Computed values

## amorphous TiO₂ surface model with OH at 4.1 nm⁻² and a bound Mo(C₆H₆) species produced from Mo(C₆H₆)₂ with loss of C₆H₆, H2 adsorbed, slab cell with a surface area of 1.46 nm²
r²SCAN+rVV10 results
remark: one patch of a glass that a learned potential made; the precursor's own reaction is doubtful
minimum interatomic distance between H of the adsorbed molecule and Mo of the substrate surface: 1.87 Å
maximum H-H bond elongation in the molecule upon adsorption: 12 %
net Bader charge of the adsorbed molecule: -0.08 e

## Cu2O(100) with 5.6 bridging OH per nm² (a model of copper's native oxide), carrying the product of O-H* + Mo(MeCp)(CO)2(NO) → O-Mo(CO)2(NO)* + MeCpH, H2 adsorbed, slab cell with a surface area of 1.43 nm²
r²SCAN+rVV10 results
minimum interatomic distance between H of the adsorbed molecule and Mo of the substrate surface: 2.06 Å
maximum H-H bond elongation in the molecule upon adsorption: 5 %
net Bader charge of the adsorbed molecule: -0.01 e

## β-Si3N4(0001) with 6.0 OH and 6.0 NH per nm², carrying the product of O-H* + Mo(NtBu)2(NMe2)2 → O-Mo(NtBu)2(NMe2)* + HNMe2, H2 adsorbed, slab cell with a surface area of 1.50 nm²
r²SCAN+rVV10 results
remark: the precursor's own reaction is doubtful; the slab has a lower form
minimum interatomic distance between H of the adsorbed molecule and Mo of the substrate surface: 3.50 Å
net Bader charge of the adsorbed molecule: 0.00 e

## bare Mo(110) surface, H2 adsorbed on a full inhibitor layer of (diethylamino)trimethylsilane (bound by SiMe3(NEt2) → C4H10N* + SiC3H9*; 1.3 per nm²), slab cell with a surface area of 1.54 nm²
r²SCAN+rVV10 results
minimum interatomic distance between H of the adsorbed molecule and Mo of the substrate surface: 1.87 Å
maximum H-H bond elongation in the molecule upon adsorption: 15 %
net Bader charge of the adsorbed molecule: -0.14 e